Computed values

Calculations on the reaction Ga(NH2)* + 2 F* → Ga vacancy + GaF2(NH2)(g) at a top Ga atom (originally bonded to 5 F) on fivefold site on the (01-12) surface of GaF3 (2.01 nm² supercell) with HSE06-D3(BJ)//r²SCAN+rVV10 (remark: not checked against measurements) yield a desorption energy of the etch product of 4.92 eV.
Calculations on a Ga atom (bonded to 5 O; 2.77 Å from the defect) at an O vacancy (charge +2; the missing O was bonded to 3 Ga; nearest metals Ga at 1.8 Å, Ga at 2.1 Å, Ga at 2.4 Å, Ga at 2.8 Å and Ga at 3.3 Å) in Ga2O3 (amorphous) with r2SCAN meta-GGA (remark: not checked against measurements; a learned potential made the glass; the structure isn't a minimum in HSE06; includes a lasting rearrangement of the glass; without the cell's charged background, about 0.2 eV higher per unit of positive charge; with the core hole its sign may differ) yield an initial-state Ga 1s binding-energy shift (relative to its element's mean in the defect-free film) of -0.01 eV and an initial-state Ga 1s binding-energy shift (relative to the same atom without the defect) of 0.20 eV.
With harmonic transition-state theory on r²SCAN+rVV10//rev-vdW-DF2, we obtain for cyclo[CH(SiH3)CHCHCHCH]* → cyclo[CH(SiH2)CHCHCHCH]* + H* on Si/Ti-terminated Ti5Si3(0001) (remark: the same calculation in rev-vdW-DF2 missed its lab check on barriers; run without spin, with rev-vdW-DF2's change with spin added; the program warned about an electronic state; it probably has a faster way to split) a log10 of the forward rate constant in s⁻¹ (200 °C) of 9.0, a log10 of the forward rate constant in s⁻¹ (300 °C) of 9.7, a log10 of the forward rate constant in s⁻¹ (400 °C) of 10.2, a log10 of the backward rate constant in s⁻¹ (300 °C, per site at unit coverages) of -2.0 and a log10 of the reaction probability per collision from the gas (300 °C) of 0.0.
Calculations on the reaction Ru(dmbd)(CO)3* → Ru(CO)3* + dmbd* on Al-terminated RuAl(100) precovered with 1.9 CH3CH(CH2)CH3 per nm² (1.61 nm² cell, dmbd: 2,3-dimethylbutadiene) with r²SCAN+rVV10//rev-vdW-DF2 (remark: the same calculation in rev-vdW-DF2 missed its lab check on clean surfaces' barriers; DFT didn't follow the whole path) yield an activation barrier from the adsorbed reactant of 0.42 eV.
With harmonic transition-state theory on optB88-vdW//rev-vdW-DF2, we obtain for SiCl4* → SiCl3* + Cl* on δ-Ni2Si(100) (axes b < a < c), Ni termination, 22.9 Ni per nm² precoverage (supercell area of 1.05 nm²) (remark: the same calculation in rev-vdW-DF2 missed its lab check on clean surfaces' barriers; the saddle is mainly another motion than the bond's breaking; may be too fast, as any rise to the separated fragments isn't counted; further bonds break past the saddle) a log10 of the forward rate constant in s⁻¹ (200 °C) of 11.3, a log10 of the forward rate constant in s⁻¹ (300 °C) of 11.5, a log10 of the forward rate constant in s⁻¹ (400 °C) of 11.7 and a log10 of the reaction probability per collision from the gas (300 °C) of 0.0.
Calculations on the band of the N-H stretch of hydrogen-bonded NH2 bonded to Hf and Si (one mode per cell) at the reacting site after the step N-H* + HfBr4 → N-HfBr3* + HBr on β-Si3N4(0001) with surface densities of 6.0 nm⁻² for NH2 and 6.0 nm⁻² for NH (1.5 nm² surface cell) with DFT (PBEsol) (remark: such values missed their lab check in r2SCAN+rVV10; the product may have lower forms) yield a harmonic wavenumber of 3029 cm-1.
With HISS, we obtain for a Si vacancy with added 4 H near the interface of Si4O5N2 on Si(001) (1.0 Å into the Si from interface 1) (remark: one site in one model; one charge is only metastable; the same calculation in HSE06 missed its lab check) a transition level above valence band of Si (+2/0) of -0.08 eV.
With ωB97X-D3(BJ), we obtain for the reactant complex of the gas-phase protolysis Ir(acac)(CO)2 + CH3CH(CH3)OH → Ir(CH3CH(CH3)O)(CO)2 + Hacac (singlet; Hacac: acetylacetone (enol), acac: acetylacetonate) an entropy at 298 K and 1 bar relative to the separated reactants of -162.7 J/(mol K) and a total Hirshfeld charge on the first reactant's atoms of 0.06 e.
Calculations on the gas-phase abstraction Si(CH3)3(N(CH3)2) + Cl → Si(CH2)(CH3)2(N(CH3)2) + HCl with CCSD(T)//ωB97X-D3(BJ) yield a reaction enthalpy at 298 K of -6.5 kJ/mol.
With harmonic transition-state theory on rev-vdW-DF2, we obtain for the reaction Mo(N(CH3)2)* → Mo* + N(CH3)2* on Mo/Si-terminated tetragonal MoSi2(110) (remark: this method missed its lab check on barriers) a log10 of the forward rate constant in s⁻¹ (200 °C) of 1.7, a log10 of the forward rate constant in s⁻¹ (300 °C) of 3.5, a log10 of the forward rate constant in s⁻¹ (400 °C) of 4.8 and a log10 of the backward rate constant in s⁻¹ (300 °C, per site at unit coverages) of 8.6.
Calculations on one impact of a neutral 25 eV Xe atom on clean (100) surface of silicon with buckled dimers in a p(2×2) arrangement (perpendicular incidence, nominal impact point 0.1 Å from the topmost Si, incidence axis 0.10 Å from Si in the top layer and 1.82 Å from Si 1.4 Å below that layer, Ts = 0 K, depth zero at the host's topmost atom and increasing into the bulk) with r²SCAN molecular dynamics (remark: one trajectory, not a mean) yield a kinetic energy of the slab (at 59.4 fs) of 10.44 eV, a kinetic energy of the slab (at 75.9 fs) of 9.18 eV, a kinetic energy of the slab (at 153.5 fs) of 6.23 eV, a kinetic energy of the slab (at 278.4 fs) of 6.21 eV, a kinetic energy of the slab (at 422.4 fs) of 5.50 eV and a kinetic energy of the slab (at 509.4 fs) of 4.88 eV.
Calculations on a C interstitial defect in nickel disilicide (NiSi2) (Fm-3m) (C at its preferred site, with 3 Si and 1 Ni in its coordination shell) with r2SCAN meta-GGA (remark: rough, from a coarse k-mesh) yield a relaxation volume of 11.0 Å³.
Calculations on Sn diffusion via vacancies in molybdenum monophosphide (MoP) (P-6m2) (replacing phosphorus, with a phosphorus-site vacancy as its partner) with r2SCAN meta-GGA (remark: not checked against measurements) yield a solute-vacancy binding energy (positive if they attract) of 0.09 eV.
Calculations on a Cl atom (bonded to Cl, and to O and Hf of the surface) of intact adsorbed Cl2 on clean monoclinic HfO2(001) surface (areal coverage of 0.95 per square nanometer) with PBEsol ΔSCF on r²SCAN+rVV10 geometries (remark: its lab check passed, but had no case like this; the surface is metastable, as it has a lower form; partly dissociated, with a bond stretched by over 18%; at best metastable, as a reacted form is lower; a bond of the surface opens; less sure, as electrons probably drifted into a level that the hole pulls down) yield a core-level Cl 2p3/2 binding energy (from the vacuum level of the adsorbate-free surface, calibrated to one measured line) of 206.47 eV.
With HSE06-D3(BJ)//r²SCAN+rVV10, we obtain for the etch step (*Ge)2(*GeF)GeF + H2O(g) → (*Ge)2(*GeF)Ge(OH) + HF(g) (H2O replacing F) on dimerized Ge(100)-(2×1) with one terminal Ge-F bond per dimer atom (cell area 1.28 nm²) (remark: r2SCAN+rVV10 missed its lab check on barriers) an activation barrier (from the adsorbed state) of 0.74 eV, a transition-state energy (relative to the separated reactants) of 0.11 eV, a reverse barrier (from the adsorbed products) of 0.53 eV and an overall barrier (largest rise from any state to a later one, desorption included) of 0.74 eV.
With r²SCAN on HSE06 geometries, we obtain for Li on Mg's site next to N on O's site in MgO (Fm-3m) (charge +3, spin 1/2, about Cs symmetry, nucleus: O with 6 Mg at 2.09 to 2.15 Å, 2.56 Å from the atom with the most spin) a quadrupole coupling eQVzz/h of ¹⁷O of 0.92 MHz and a net spin on the atom (in its Voronoi cell) of 0.029 electrons.
Calculations on the reaction PH3(g) → PH2* + H* (dissociative adsorption) at two neighbouring top atoms (bare Si and bare Si) on otherwise H-terminated 4H-SiC(0001) (0.98 nm² supercell) with transition-state theory on ωB97M-V//r²SCAN+rVV10 (remark: r2SCAN+rVV10 missed its lab check on barriers; a spin crossing wasn't calculated) yield a log10 of the rate constant of crossing the barrier in s⁻¹ (from the adsorbed state, 1100 °C) of 12.5, a log10 of the rate constant of crossing the barrier in s⁻¹ (from the adsorbed state, 1350 °C) of 12.6 and a log10 of the rate constant of crossing the barrier in s⁻¹ (from the adsorbed state, 1600 °C) of 12.6.
Calculations on the As_Ga defect near the HfO2-on-GaAs(110) interface (d = 4.9 Å from interface 2 into GaAs, bottom (110) face of GaAs facing HfO2, 4-fold As coordination) with HISS (remark: one site in one model; the same calculation in HSE06 missed its lab check) yield an effective correlation energy U (charge +1) of 0.40 eV, an effective correlation energy U (charge 0) of 0.94 eV and an effective correlation energy U (charge -1) of -0.65 eV.
With RPBE on rescaled rev-vdW-DF2 geometries, we obtain for S migration (inward) at NbSi2(10-12) (Si termination) (1.0 sulfur atoms nm⁻², surface to subsurface (depth ≤ 2.15 Å), most stable site in each region) (remark: not checked against measurements; a lower route may have been missed; the saddle leads to a state with a displaced host atom) an overall barrier (without zero-point energy) of 5.29 eV.
With ωB97M-V//r²SCAN+rVV10, we obtain for the reaction AlCl3(THF)2* + 3 H* (on O) → Al vacancy holding 3 H + AlCl3(THF)2(g) at a top Al atom (originally bonded to 3 O) on bare α-Al2O3(0001) (1.37 nm² cell) (remark: not checked against measurements; a state may be metastable; crowded by its periodic images) a desorption energy of the etch product of 2.97 eV.
Calculations on an ordered monolayer of the thiol C7H8S (R-SH → RS* + ½ H2, R = benzyl) on bare Rh(111) (4.02 molecules per nm², 2 per cell) with BEEF-vdW on rev-vdW-DF2 geometries (remark: not checked against measurements) yield a reaction energy per molecule (from the uncoated surface and the gas, negative if favourable) of -1.86 eV and a work function of the uncoated surface of 5.36 eV.
Calculations on the reaction B-O + HBr → B-Br + H-O of one molecule with one B-O bond in borophosphosilicate glass with three B and two P to 14 Si (modelled as Si28B6P4O75) (at one 1.38 Å bond picked as typical, with the attacked B bonded to 3 O, and the leaving O to 1 B and 1 P at an angle of 142° to the bond) with rev-vdW-DF2 on r²SCAN+rVV10 geometries (remark: not checked against measurements; the glass is a bond-switching model) yield an energy of the molecule beside the bond before it reacts (relative to the free gas and the empty glass) of 0.04 eV.
With r²SCAN on r²SCAN+rVV10 geometries, we obtain for a surface O atom (bonded to 3 Zn, and to Zn of the adsorbate; level with the adsorbate-free surface's top heavy atom) beside the adsorbed product of the step O-ZnEt* + N2O → O-Zn(OEt)* + N2 (earlier: ZnEt2 binds at O-H and loses Et as C2H6) on hydroxylated (0001) surface of wurtzite ZnO with 5.6 bridging OH groups per nm² (areal coverage of 0.92 per square nanometer) (remark: the slab has an unscreened polarization field; the product may have lower forms) a Bader charge of O (ground state) of -1.24 e and a Bader charge of O (with the core hole, counting its charge) of -0.80 e.
With r2SCAN meta-GGA, we obtain for an O atom (bonded to 3 In; 3.02 Å from the defect) at interstitial H (charge -1; as a hydroxyl; nearest metals In at 2.7 Å, In at 2.8 Å, In at 2.9 Å, In at 3.2 Å and In at 3.7 Å) in amorphous In2O3 (remark: such values missed their lab check; a learned potential made the glass; metals trap two of the electrons, and in HSE06 such forms are almost never as stable as charge +1) a quadrupole coupling C_Q of ¹⁷O of 6.28 MHz and a field-gradient asymmetry η of 0.20.
With DFT-LDA, we obtain for antipolar orthorhombic (Pbca) HfO2 with Y on 6.25% of the cation sites and Ta on 6.25% of the cation sites (clamped to the polar phase's (001) plane at +2% biaxial strain, in its own lowest orientation, one quasi-random Hf28Y2Ta2O64 cell) (remark: not checked against measurements) an energy relative to the polar Pca21 film of -26.0 meV per formula unit.
Calculations on a free-standing (101) film of 6 cation layers cut from anatase (I41/amd) TiO2 (2×1 cell, bare, doped with 2 Dy for Ti and 1 O vacancy per 39 Å² cell, dopants in the outermost cation layer) with r²SCAN+rVV10 (remark: not checked against measurements) yield a mean effective coordination number of Dy of 4.8, a mean bond length of Dy of 2.223 Å, a mean Bader charge of Dy of 2.12 e, a shortest distance from Dy to Dy of 3.74 Å, a shortest distance from Dy to O vacancy of 0.66 Å and a mean change in the bond vectors far from the dopants of 0.02 Å.
With r²SCAN with half a core hole, we obtain for an O atom (neighbours Ga at 1.86 Å (which has 4 O), In at 2.07 Å (6 O), In at 2.09 Å (6 O); 2.92 Å from the defect) at an O vacancy (charge +2; the missing O was bonded to 4 In; nearest metals In at 2.5 Å, In at 2.6 Å, In at 2.7 Å, In at 2.8 Å and Ga at 2.9 Å) in amorphous In-Ga-O with In:Ga = 3:1 (spectrum broadened by 1 eV, photon energies calibrated using the experimental ZnO peak) (remark: such values missed their lab check; a learned potential made the glass) an onset of the O K-edge absorption (where the cross-section reaches 0.25 Mb) of 531.83 eV, a centroid of the O K-edge absorption (over 528 to 548 eV) of 538.95 eV, a peak energy of the O K-edge absorption (1st of 3 peaks) of 534.0 eV, a peak energy of the O K-edge absorption (2nd of 3 peaks) of 536.4 eV and a peak energy of the O K-edge absorption (3rd of 3 peaks) of 539.3 eV.
With r²SCAN with semicore states, we obtain for an O atom (bonded to 3 Ga at 1.85 to 2.02 Å) in amorphous oxide with a metal composition of In:Ga:Zn = 2:3:1 (defect-free, melt-quenched sample 8) (remark: such values missed their lab check; a learned potential made the glass) a quadrupole coupling C_Q of ¹⁷O of 3.41 MHz.
With HISS, we obtain for the Sn vacancy in rutile stannic oxide (net magnetization 1 μB (q = -1), 2 μB (q = -2), metastable geometry for q = -1) (remark: may be a broken-symmetry spin state; one charge is never the lowest (negative U); such barriers missed their lab check, and real ones can be far lower) a classical capture barrier from the configuration-coordinate curves (electron capture at charge -1) of 0.01 eV, a Marcus capture barrier (electron capture at charge -1) of 0.02 eV and a Marcus capture barrier (hole capture at charge -2) of 0.17 eV.
With PBE0-D3(BJ)/SMD//B3LYP-D4, we obtain for the aqueous cleavage of the Si-C bond of SiF3-CH2OH (a cluster model of a low-k film, as made or after a plasma) by HF2⁻ (3 further explicit waters, etchant at 1 mol/L, associative path) (remark: this method missed its lab check; no saddle was found, so a constrained structure stands in for it; in ωB97M-V/SMD it lies below a neighboring minimum, so is no barrier from that side) a Gibbs energy of the first transition state relative to the separated reactants (Si-F forms, 25 °C) of 23.7 kJ/mol.
Calculations on polar orthorhombic (Pca21) HfO2 with Mg on 3.12% of the cation sites and W on 3.12% of the cation sites (stress-free, one quasi-random Hf30MgWO64 cell, uniform polarization reversal with oxygen crossing the cation planes, through Pbcm) with r²SCAN+rVV10 yield a mean travel of the anions relative to the cations of 0.698 Å and an effective charge of an anion over its travel of -2.04 e.
With LAK on r²SCAN geometries, we obtain for an O atom (bonded to 4 Zn; 2.79 Å from the defect) at an O vacancy holding one H (charge +1; as H on metal; the missing O was bonded to 2 In and 2 Zn; nearest metals In at 1.8 Å, In at 2.1 Å, Zn at 2.4 Å, Zn at 2.7 Å and Zn at 2.9 Å) in amorphous oxide with a metal composition of In:Ga:Zn = 5:1:6 (remark: such values missed their lab check; a learned potential made the glass; includes a lasting rearrangement of the glass) a quadrupole coupling C_Q of ¹⁷O of 1.77 MHz.